{"formula": "non-crystalline HfO2 with an areal fluorine density of 6.7 atoms nm⁻²", "case": "bis(cyclopentadienyl)ruthenium adsorbed, 1.19 nm² surface unit cell", "xc": "transition-state theory on optB88-vdW//r2SCAN+rVV10", "remark": "not checked against measurements; one patch of a glass that a learned potential made; the slab has a lower form", "Arrhenius E_a for molecular desorption at 250 °C [eV]": 1.02, "common logarithm of k_des in s⁻¹ for the molecularly adsorbed species leaving intact at 150 °C": 4.6, "common logarithm of k_des in s⁻¹ for the molecularly adsorbed species leaving intact at 250 °C": 6.9, "common logarithm of k_des in s⁻¹ for the molecularly adsorbed species leaving intact at 350 °C": 8.5, "common logarithm of k_des in s⁻¹ for the molecularly adsorbed species leaving intact at 450 °C": 9.6}
{"formula": "pristine TiN(100)", "case": "Mo(CO)6 adsorbed on a full inhibitor layer of hexanethiol (bound by HexSH → C6H13S* + ½ H2; 5.6 per nm²), less one molecule per cell,, 1.78 nm² surface unit cell", "xc": "transition-state theory on r2SCAN+rVV10", "remark": "not checked against measurements; with estimated vibrations", "Arrhenius E_a for molecular desorption at 250 °C [eV]": 0.44, "log10(A_des / s⁻¹) for molecular desorption at 250 °C": 16.4, "common logarithm of k_des in s⁻¹ for the molecularly adsorbed species leaving intact at 150 °C": 11.2, "common logarithm of k_des in s⁻¹ for the molecularly adsorbed species leaving intact at 250 °C": 12.2, "common logarithm of k_des in s⁻¹ for the molecularly adsorbed species leaving intact at 350 °C": 12.9}
{"formula": "clean Ru(0001) surface", "case": "RuO4 adsorbed on a full inhibitor layer of octylphosphonic acid (bound by OctPO3H2 → PC8H18O3* + ½ H2; 5.7 per nm²), 1.57 nm² surface unit cell", "xc": "transition-state theory on r2SCAN+rVV10", "remark": "not checked against measurements; with estimated vibrations", "Arrhenius E_a for molecular desorption at 250 °C [eV]": 0.83, "log10(A_des / s⁻¹) for molecular desorption at 250 °C": 15.4, "common logarithm of k_des in s⁻¹ for the molecularly adsorbed species leaving intact at 150 °C": 5.5, "common logarithm of k_des in s⁻¹ for the molecularly adsorbed species leaving intact at 250 °C": 7.4, "common logarithm of k_des in s⁻¹ for the molecularly adsorbed species leaving intact at 350 °C": 8.7}
{"formula": "clean W(110) surface", "case": "MoCl5 adsorbed on a full inhibitor layer of benzenethiol (bound by PhSH → C6H5S* + ½ H2; 2.0 per nm²), less one molecule per cell,, 1.48 nm² surface unit cell", "xc": "transition-state theory on r2SCAN+rVV10", "remark": "not checked against measurements; with estimated vibrations", "Arrhenius E_a for molecular desorption at 400 °C [eV]": 6.90, "log10(A_des / s⁻¹) for molecular desorption at 400 °C": 18.7, "common logarithm of k_des in s⁻¹ for the molecularly adsorbed species leaving intact at 250 °C": -47.8, "common logarithm of k_des in s⁻¹ for the molecularly adsorbed species leaving intact at 400 °C": -33.0, "common logarithm of k_des in s⁻¹ for the molecularly adsorbed species leaving intact at 550 °C": -23.6}
{"formula": "a-SiO2 with an OH site density of 4.1 sites/nm²", "case": "tris(tert-butoxy)(hydroxy)silane adsorbed on a full inhibitor layer of (dimethylamino)trimethylsilane (bound by SiMe3(NMe2) + H* → SiC3H9* + C2H7N; 2.8 per nm²), less one molecule per cell,, 1.45 nm² surface unit cell", "xc": "transition-state theory on r2SCAN+rVV10", "remark": "not checked against measurements; one patch of a glass that a learned potential made; the slab has a lower form; with estimated vibrations", "Arrhenius E_a for molecular desorption at 250 °C [eV]": 0.82, "log10(A_des / s⁻¹) for molecular desorption at 250 °C": 19.7, "common logarithm of k_des in s⁻¹ for the molecularly adsorbed species leaving intact at 150 °C": 9.9, "common logarithm of k_des in s⁻¹ for the molecularly adsorbed species leaving intact at 250 °C": 11.8, "common logarithm of k_des in s⁻¹ for the molecularly adsorbed species leaving intact at 350 °C": 13.0}
{"formula": "clean Mo(110) surface", "case": "Si(NCO)4 adsorbed on a full inhibitor layer of aniline (bound by aniline → C6H6N* + ½ H2; 2.6 per nm²), 1.54 nm² surface unit cell", "xc": "transition-state theory on rev-vdW-DF2//r2SCAN+rVV10", "remark": "not checked against measurements; with estimated vibrations", "Arrhenius E_a for molecular desorption at 250 °C [eV]": 0.53, "common logarithm of k_des in s⁻¹ for the molecularly adsorbed species leaving intact at 150 °C": 11.4, "common logarithm of k_des in s⁻¹ for the molecularly adsorbed species leaving intact at 250 °C": 12.6}